{"compound": "La2CoNiSe6", "space_group": "R-3", "method": "DFT (PBE)", "density of states within about 0.2 eV of the Fermi level [states/eV per atom]": 0.590, "spin polarisation near the Fermi level [%]": -13.13, "largest spin moment on one atom [μB]": 0.394}
{"compound": "NbTiO4", "space_group": "I-4m2", "method": "r2SCAN meta-GGA", "density of states within about 0.2 eV of the Fermi level [states/eV per atom]": 0.429, "spin polarisation near the Fermi level [%]": 78.50, "largest spin moment on one atom [μB]": 0.454}
{"compound": "MnFe2Pd3", "space_group": "No. 123", "system": "[001], [100] shear strain component = +4.5%", "method": "DFT (PBE)", "density of states within about 0.2 eV of the Fermi level [states/eV per atom]": 0.725, "spin polarisation near the Fermi level [%]": -61.70, "largest spin moment on one atom [μB]": 3.796, "energy relative to the unstrained cell [meV/atom]": 7.981, "shear stress [GPa]": 3.993}
{"compound": "SrPbRu2O6", "space_group": "No. 123", "method": "LAK", "remark": "doubtful", "density of states within about 0.2 eV of the Fermi level [states/eV per atom]": 0.256}
{"compound": "Ti2W3Cu", "space_group": "C2", "system": "at 6 GPa", "method": "DFT-LDA", "density of states within about 0.2 eV of the Fermi level [states/eV per atom]": 1.002}
{"compound": "Fe3Pt2Ni3", "space_group": "No. 47", "system": "biaxially strained by +0.5% in the (010) plane", "method": "DFT (PBE)", "density of states within about 0.2 eV of the Fermi level [states/eV per atom]": 0.649, "spin polarisation near the Fermi level [%]": -47.05, "largest spin moment on one atom [μB]": 2.950}
{"compound": "Pt3Sb", "space_group": "No. 139", "system": "[100], [001] shear strain component = +2.25%", "method": "DFT (PBE)", "remark": "doubtful: the cells may differ in a second way, such as a distortion that only some of them made, so their differences needn't come from the stated change", "density of states within about 0.2 eV of the Fermi level [states/eV per atom]": 0.184, "energy relative to the unstrained cell [meV/atom]": 0.722, "shear stress [GPa]": 0.786}
{"compound": "CoAgAl2", "space_group": "No. 123", "system": "biaxially strained by -2.4% in the (001) plane", "method": "DFT-LDA", "density of states within about 0.2 eV of the Fermi level [states/eV per atom]": 0.540, "largest spin moment on one atom [μB]": 0.000, "energy relative to the unstrained cell [meV/atom]": 6.294, "mean in-plane stress, positive in tension [GPa]": -3.563}
{"compound": "RuCoAl2", "space_group": "No. 123", "method": "DFT (PBEsol)", "density of states within about 0.2 eV of the Fermi level [states/eV per atom]": 0.568, "mean Fermi velocity [10⁵ m/s]": 3.799}
{"compound": "LaMnZn2", "space_group": "No. 123", "method": "SCAN", "density of states within about 0.2 eV of the Fermi level [states/eV per atom]": 0.669, "spin polarisation near the Fermi level [%]": -9.62, "largest spin moment on one atom [μB]": 3.869}
{"compound": "FeCoPtNi", "space_group": "No. 47", "system": "[001], [010] shear strain component = +5.4%", "method": "SCAN", "density of states within about 0.2 eV of the Fermi level [states/eV per atom]": 0.400, "mean Fermi velocity [10⁵ m/s]": 5.459, "spin polarisation near the Fermi level [%]": -29.35, "largest spin moment on one atom [μB]": 3.159}
{"compound": "HfTi3Si4", "space_group": "No. 47", "method": "LAK", "remark": "doubtful: the k-mesh, or the interpolation on it, may be too coarse", "density of states within about 0.2 eV of the Fermi level [states/eV per atom]": 0.496}